Computed values

Rb2ThF6 (P-62m, no. 189), evaluated at temperature T = 300 K; DFT (r2SCAN); lattice thermal conductivity (κl) along [100] 1.4 W m-1 K-1; lattice thermal conductivity along the b axis 1.4 W m-1 K-1; lattice thermal conductivity κl in the c direction 3.1 W m-1 K-1
CaMgPt (Pnma); DFT (r2SCAN); Ca RMS displacement per axis at 298 K 0.099 angstrom; Mg RMS displacement per axis at 298 K 0.099 angstrom; Pt RMS displacement per axis at 298 K 0.094 angstrom
CuAu-I-type Ga2SbAs; r²SCAN+rVV10 (remark: without LO-TO splitting); ω_max(Γ) 248 cm^-1
Ca2YIrO6 (P21/c, no. 14); DFT (r2SCAN) (remark: has imaginary modes; may be too low, without LO-TO splitting); highest lattice vibrational frequency 743 cm^-1
galena (PbS) (Fm-3m), electrons; HSE06 + spin-orbit coupling; highest power factor normalised by the relaxation time at 600 K with a Seebeck coefficient of magnitude no less than 100 microvolts per K 15 ×10¹⁰ W/(m K² s); highest power factor normalised by the relaxation time at 900 K with a Seebeck coefficient of magnitude no less than 100 microvolts per K 36 ×10¹⁰ W/(m K² s)
SrGeN2 (I-42d, no. 122); DFT (r2SCAN); average ħω_LO 58 meV
HIO3 (P212121); r²SCAN+rVV10; energy above the convex hull 0.0 meV per atom; cohesive energy per atom 3.00 eV atom⁻¹; theoretical density 4.89 g/cm^3; energy of formation including the spin-orbit interaction -0.519 eV atom⁻¹; vs measured: density = 4.65 g/cm³, formation enthalpy = -230.1 kJ/mol (single crystal, 298 K)
CoGeTeO6 (P-31c, no. 163); r²SCAN+U; computed lowest direct bandgap 2.82 eV; computed electronic band gap Eg with SOC included 2.71 eV
Li2SnS3 (C2/c, no. 15); DFT (r2SCAN); energy above the convex hull 8 meV per atom; cohesive energy per atom 3.59 eV atom⁻¹; theoretical density 3.47 g/cm^3; energy of formation including the spin-orbit interaction -1.042 eV atom⁻¹; vs measured: density = 3.507 g/cm³ (monoclinic, X-ray density)
Er3CuGeS7 (P63, no. 173), evaluated at temperature T = 300 K; DFT (r2SCAN); median mean free path of heat-carrying phonons 37 nm; median group velocity of heat-carrying phonons 2.2 km/s; κ-weighted median phonon relaxation time 14 ps
scheelite SrWO4 (I41/a, no. 88); DFT (r2SCAN); Sr RMS displacement per axis at 298 K 0.085 angstrom; W RMS displacement per axis at 298 K 0.079 angstrom; O RMS displacement per axis at 298 K 0.103 angstrom
melilite-type Ba2MnSi2O7; r²SCAN+U; root mean square atomic displacement (Ba, ∥ c, 298 K) 0.088 angstrom; root mean square atomic displacement (Ba, ⊥ c, 298 K) 0.089 angstrom; root mean square atomic displacement (Mn, ∥ c, 298 K) 0.102 angstrom; root mean square atomic displacement (Mn, ⊥ c, 298 K) 0.079 angstrom; root mean square atomic displacement (Si, ∥ c, 298 K) 0.072 angstrom; root mean square atomic displacement (Si, ⊥ c, 298 K) 0.076 angstrom